First-principles data

crystal & symmetry & system & functional & remark & migration barrier [eV] \\
\hline
hexagonal ruthenium (Ru) & P6$_{3}$/mmc & exchange of a solute Pt atom with a neighboring Ru vacancy, hop length 2.64 Å, hop vector (0.33, 0.67, 0.5) in units of the lattice vectors a, b, c & RPBE & not checked against measurements & 2.11 \\
cubic tungsten (W) & Im$\bar{3}$m & exchange of a solute Sb atom with a neighboring W vacancy, hop length 2.74 Å, hop vector (0.5, 0.5, 0.5) in units of the lattice vectors a, b, c & r2SCAN & not checked against measurements & 0.57 \\
orthorhombic nickel monosilicide (NiSi) & Pnma & exchange of a host Si atom with a neighboring Si vacancy, hop length 2.64 Å, hop vector (-0.36, -0.5, -0.17) in units of the lattice vectors a, b, c & r2SCAN & not checked against measurements & 0.99 \\
orthorhombic lutetium monosilicide (LuSi) & Cmcm & exchange of a host Lu atom with a neighboring Lu vacancy, hop length 3.43 Å, hop vector (0, -0.28, -0.5) in units of the lattice vectors a, b, c & r2SCAN & not checked against measurements & 3.02 \\
cubic zirconium trialuminide (Al$_{3}$Zr) & Pm$\bar{3}$m & exchange of a host Zr atom with a neighboring Zr vacancy, hop length 4.09 Å, hop vector (1, 0, 0) in units of the lattice vectors a, b, c & PBEsol & not checked against measurements; may depend on the cell's size; another atom leaves its site on the way & 5.46 \\
cubic tantalum (Ta) & Im$\bar{3}$m & exchange of a solute Ni atom with a neighboring Ta vacancy, hop length 2.86 Å, hop vector (0.5, 0.5, 0.5) in units of the lattice vectors a, b, c & r2SCAN & not checked against measurements & 0.97 \\
cubic copper (Cu) & Fm$\bar{3}$m & exchange of a solute Ni atom with a neighboring Cu vacancy, hop length 2.53 Å, hop vector (0, 0.5, 0.5) in units of the lattice vectors a, b, c & PBEsol & not checked against measurements & 1.02 \\
tetragonal vanadium trialuminide (Al$_{3}$V) & I4/mmm & exchange of a host Al atom with a neighboring Al vacancy, 2.65 Å hop from the Al 4d site to a symmetry-equivalent site, Δr = (-0.5, 0.5, 0) in fractional coordinates, D022 phase & PBEsol & not checked against measurements & 0.44 \\
LaSi2 & I41/amd & jump of one host Si atom into a neighboring Si vacancy, 2.34 Å jump with fractional vector 0, 0, -0.17 & r2SCAN & not checked against measurements & 0.64 \\
Nb & Im-3m & jump of one solute Re atom into a neighboring Nb vacancy, 2.86 Å jump with fractional vector 0.5, 0.5, 0.5 & PBEsol & not checked against measurements & 1.44 \\
tetragonal Al1 Re2 & I4/mmm & exchange of a host Re atom with a neighboring Re vacancy, hop length 3.24 Å, hop vector (0, 0, 0.34) in units of the lattice vectors a, b, c & r2SCAN & not checked against measurements & 6.08 \\
cubic iridium (Ir) & Fm$\bar{3}$m & exchange of a solute V atom with a neighboring Ir vacancy, hop length 2.72 Å, hop vector (0, 0.5, 0.5) in units of the lattice vectors a, b, c & PBEsol & not checked against measurements; not relaxed in its magnetic state & 2.17 \\